Simulation summary

formula & space group & case & method & remark & result \\
\hline
tetragonal scheelite bismuth vanadate & - & (001)-oriented surface, 11.6 Å film & PBEsol & - & electron affinity 5.12 eV \\
Sc3GaBAl3N8 & Pm, #6 & - & r2SCAN & - & mean electron effective mass 0.32 electron masses \\
Li4GeS2O2 & Cmcm, #63 & - & vdW-DF & - & formation energy -1.57 eV per atom \\
Ag4Cu4ZnCd3 & Pmm2, #25 & - & PBEsol & - & volume 16.1 Å³ per atom \\
KO3Cl phase II & R3m, #160 & (11-20)-oriented surface, 5.7 Å film & PBE & doubtful: it includes the strain energy of another functional's geometry & surface energy 0.09 J/m² \\
D019 WCo3 & P63/mmc & (0001) surface, 6.1 Å film & PBE & - & net magnetic moment 0.41 μB per atom \\
trigonal lithium hexafluorozirconate & - & (10-10)-oriented surface, 12.9 Å film & LAK & doubtful: it includes the strain energy of another functional's geometry & surface energy 0.45 J/m² \\
Ru2AlGe & P4/mmm, #123 & - & PBE & - & bulk modulus 213 GPa \\
lithium nitride hydride & I4_1/a, #88 & (110)-oriented surface, 6.8 Å film & HSE06@PBE & - & electron affinity 1.39 eV \\
AuFeTe2 & P-3m1, #164 & - & PW91 & doubtful & density of states within about 0.2 eV of the Fermi level 0.884 states/eV per atom; mean Fermi velocity 2.719 10⁵ m/s \\
Sn3Si5 & Amm2, #38 & - & GFN1-xTB (tight binding) & - & volume 25.4 Å³ per atom \\
iron trigallide & P4_2/mnm, #136 & (001)-oriented surface, 13.1 Å film & PET-OMat-S (machine-learned potential) & - & surface energy 1.51 J/m² \\